According to HSE06 on r²SCAN geometries, a Ga atom (bonded to 4 O; 3.31 Å from the defect) at an O vacancy holding one H (charge -1; as H on metal; the missing O was bonded to 3 Ga; nearest metals Ga at 1.5 Å, Ga at 1.7 Å, Ga at 1.9 Å, Ga at 3.3 Å and Ga at 3.5 Å) in Ga-Zn-O in the amorphous phase (Ga:Zn at. ratio 5:1) (remark: such values missed their lab check; a learned potential made the glass; metals trap two of the electrons, and in HSE06 such forms are almost never as stable as charge +1) has a quadrupole coupling C_Q of ⁷¹Ga of 24.2 MHz.
According to r2SCAN, a Ga atom (bonded to 4 O at 1.81 to 1.92 Å) (the lower in coupling of 2 such) in amorphous In-Ga-Zn-O (In:Ga:Zn = 1:3:6) (non-defective cell, melt-quench realization 4) (remark: such values missed their lab check; a learned potential made the glass; the sign means little, as η is near 1) has a quadrupole coupling C_Q of ⁷¹Ga of -23.9 MHz and a field-gradient asymmetry η of 0.94.
According to r2SCAN, a Ga atom (bonded to 5 O; 3.44 Å from the defect) at interstitial H (charge -1; as H on metal; nearest metals Ga at 1.5 Å, Ga at 2.9 Å, Ga at 2.9 Å, Ga at 3.0 Å and Ga at 3.0 Å) in non-crystalline Ga2O3 (remark: such values missed their lab check; a learned potential made the glass; usually not the lowest form at this charge; includes a lasting rearrangement of the glass) has a quadrupole coupling C_Q of ⁷¹Ga of -23.8 MHz and a field-gradient asymmetry η of 0.22.
At the HSE06 on r²SCAN geometries level, a Ga atom (neighbours O at 1.79, 1.88 and 1.99 Å; H at 1.56 Å; nearest metal Ga at 3.02 Å; 1.56 Å from the defect) at interstitial H (charge -1; as H on metal; nearest metals Ga at 1.6 Å, Ga at 3.3 Å, Zn at 3.5 Å, Zn at 3.5 Å and Ga at 3.6 Å) in a-InGaZnO4 (low density, 4.75 g/cc) (remark: such values missed their lab check; a learned potential made the glass; usually not the lowest form at this charge; includes a lasting rearrangement of the glass) shows a quadrupole coupling C_Q of ⁷¹Ga of 34.5 MHz and a field-gradient asymmetry η of 0.81.
At the r2SCAN level, a Ga atom (bonded to 4 O at 1.80 to 1.88 Å) in amorphous In-Ga-Zn-O (In:Ga:Zn = 1:4:1) (non-defective cell, melt-quench realization 2) (remark: such values missed their lab check; a learned potential made the glass; the sign means little, as η is near 1) shows a quadrupole coupling C_Q of ⁷¹Ga of 14.1 MHz and a field-gradient asymmetry η of 0.90.
According to r2SCAN, a Ga atom (bonded to 5 O; 3.68 Å from the defect) at an O vacancy holding one H (charge -1; as H on metal; the missing O was bonded to 1 Ga and 3 Zn; nearest metals Ga at 1.6 Å, Zn at 1.6 Å, Ga at 2.0 Å, Ga at 3.2 Å and Ga at 3.3 Å) in amorphous In-Ga-Zn-O (In:Ga:Zn = 1:3:2) (remark: such values missed their lab check; a learned potential made the glass; it may ionize in a larger cell; metals trap two of the electrons, and in HSE06 such forms are almost never as stable as charge +1) has a quadrupole coupling C_Q of ⁷¹Ga of 35.5 MHz and a field-gradient asymmetry η of 0.31.
At the HSE06 on r²SCAN geometries level, a Ga atom (bonded to 4 O; 3.53 Å from the defect) at interstitial H (charge -1; as H on metal; nearest metals Ga at 1.5 Å, Zn at 2.2 Å, Zn at 2.3 Å, Zn at 2.9 Å and Zn at 3.4 Å) in amorphous Ga-Zn oxide (Ga:Zn = 1:2) (remark: such values missed their lab check; a learned potential made the glass; usually not the lowest form at this charge) shows a quadrupole coupling C_Q of ⁷¹Ga of -13.7 MHz.
According to HSE06 on r²SCAN geometries, a Ga atom (bonded to 4 O; 3.47 Å from the defect) at interstitial H (charge -1; as a hydroxyl; nearest metals Zn at 2.4 Å, In at 2.7 Å, In at 2.8 Å, Ga at 2.9 Å and In at 3.1 Å) in amorphous In-Ga-Zn oxide (In:Ga:Zn = 2:2:1) (remark: such values missed their lab check; a learned potential made the glass; metals trap two of the electrons, and in HSE06 such forms are almost never as stable as charge +1) has a quadrupole coupling C_Q of ⁷¹Ga of -14.1 MHz.
At the HSE06 on r²SCAN geometries level, a Ga atom (bonded to 4 O; 3.92 Å from the defect) at an O vacancy holding one H (charge +1; as H on metal; the missing O was bonded to 3 Ga; nearest metals Ga at 2.0 Å, Ga at 2.2 Å, Ga at 2.7 Å, Ga at 3.0 Å and Ga at 3.3 Å) in In-Ga-O in the amorphous phase (In:Ga at. ratio 1:5) (remark: such values missed their lab check; a learned potential made the glass; includes a lasting rearrangement of the glass) shows a quadrupole coupling C_Q of ⁷¹Ga of 19.5 MHz.
At the LAK on r²SCAN geometries level, a Ga atom (neighbours O at 1.80, 1.83 and 1.86 Å; H at 1.70 Å; nearest metal Ga at 3.18 Å; 1.7 Å from the defect) at an O vacancy holding two H (charge +2; as one H on metal and a hydroxyl; the missing O was bonded to 1 In and 2 Ga; nearest metals Ga at 1.8 Å, Ga at 1.9 Å, In at 2.4 Å, Ga at 3.4 Å and In at 3.8 Å) in In-Ga-O in the amorphous phase (In:Ga at. ratio 1:1) (remark: such values missed their lab check; a learned potential made the glass; the sign means little, as η is near 1) shows a quadrupole coupling C_Q of ⁷¹Ga of 24.4 MHz and a field-gradient asymmetry η of 0.89.
At the r2SCAN level, a Ga atom (bonded to 4 O; 3.12 Å from the defect) at interstitial H (charge +1; as a hydroxyl; nearest metals In at 2.6 Å, In at 2.7 Å, In at 2.8 Å, Ga at 2.8 Å and In at 3.0 Å) in amorphous In-Ga-Zn-O (In:Ga:Zn = 3:1:1) (remark: such values missed their lab check; a learned potential made the glass) shows a quadrupole coupling C_Q of ⁷¹Ga of 10.7 MHz and a field-gradient asymmetry η of 0.32.
At the HSE06 on r²SCAN geometries level, a Ga atom (bonded to 5 O; to 4 O without the defect; 2.49 Å from the defect) at interstitial H (charge -1; as a hydroxyl; nearest metals Ga at 2.2 Å, Zn at 2.2 Å, Ga at 2.5 Å, Zn at 2.6 Å and In at 3.1 Å) in amorphous In-Ga-Zn-O (In:Ga:Zn = 4:2:3) (remark: such values missed their lab check; a learned potential made the glass; metals trap two of the electrons, and in HSE06 such forms are almost never as stable as charge +1; includes a lasting rearrangement of the glass) shows a quadrupole coupling C_Q of ⁷¹Ga of -8.0 MHz.
At the r2SCAN level, a Ga atom (bonded to 5 O; 3.87 Å from the defect) at an O vacancy holding two H (charge 0; as two H on metals; the missing O was bonded to 3 In; nearest metals In at 2.1 Å, In at 2.1 Å, In at 2.1 Å, Ga at 3.2 Å and Zn at 3.7 Å) in amorphous In-Ga-Zn oxide (In:Ga:Zn = 1:2:1) (remark: such values missed their lab check; a learned potential made the glass) shows a quadrupole coupling C_Q of ⁷¹Ga of -10.1 MHz and a field-gradient asymmetry η of 0.59.
According to LAK on r²SCAN geometries, a Ga atom (bonded to 5 O; to 6 O without the defect; 3.03 Å from the defect) at interstitial H (charge -1; as a hydroxyl; nearest metals Ga at 2.4 Å, In at 2.5 Å, In at 2.8 Å, Ga at 2.9 Å and Ga at 3.0 Å) in In-Ga-O in the amorphous phase (In:Ga at. ratio 1:2) (remark: such values missed their lab check; a learned potential made the glass; it may ionize in a larger cell; metals trap two of the electrons, and in HSE06 such forms are almost never as stable as charge +1) has a quadrupole coupling C_Q of ⁷¹Ga of 18.0 MHz.
According to r2SCAN, a Ga atom (bonded to 4 O at 1.83 to 1.86 Å) in amorphous In-Ga-Zn-O (In:Ga:Zn = 4:1:1) (non-defective cell, melt-quench realization 1) (remark: such values missed their lab check; a learned potential made the glass; the sign means little, as η is near 1) has a quadrupole coupling C_Q of ⁷¹Ga of -8.2 MHz and a field-gradient asymmetry η of 0.95.
According to r2SCAN, a Ga atom (bonded to 4 O at 1.81 to 1.88 Å) in amorphous In-Ga-Zn-O (In:Ga:Zn = 1:1:2) (non-defective cell, melt-quench realization 3) (remark: such values missed their lab check; a learned potential made the glass) has a quadrupole coupling C_Q of ⁷¹Ga of 16.4 MHz and a field-gradient asymmetry η of 0.76.